[DD-r2SCAN] monoclinic HfO2 (P21/c), Nb on Hf's site next to a vacancy of O, on the O site with 3 Hf neighbours at a mean 2.08 Å, net spin 1 μB at charge -2 and 2 μB at charge -3, in a metastable form at charge -2 (remark: a lower electronic state was found; the spin is unsure; such barriers missed their lab check, and real ones can be far lower): electron capture barrier Eb (classical, CCD, initial charge state q = -2) = 0.00 eV, Marcus barrier for electron capture in charge state -2 = 0.00 eV
[PBEsol] W-for-Co substitution at the Σ11 (113)[11̄0] symmetric tilt grain boundary in cubic fluorite-type CoSi₂, one solute atom per 0.94 nm² (remark: not checked against measurements; the fracture surfaces are metastable): Δ(2γ_int) per solute atom in the Rice-Wang model, solute at its most stable site on either fracture surface (negative = embrittling) = -0.12 eV
[rev-vdW-DF2//r2SCAN+rVV10] hexafluorobutadiene adsorbed on Si(100)-(2×1), with one Cl on each dimer atom, coverage 0.85 per nm², intact (remark: not checked against measurements): adsorption energy E_ads (negative = exothermic) = -0.27 eV
[rev-vdW-DF2] reaction Ru(C2H5)Cp(CO)2* → RuCp(CO)2* + C2H5* on Ru(0001) precovered with 7.5 NH per nm², 1.59 nm² cell (remark: this method missed its lab check on clean surfaces' barriers): reaction barrier measured from the adsorbed reactant = 0.91 eV, transition-state energy referenced to the vapour-phase reactant = -0.92 eV, difference in gas-referenced transition-state energy between the covered and clean surfaces (covered − clean) = 1.45 eV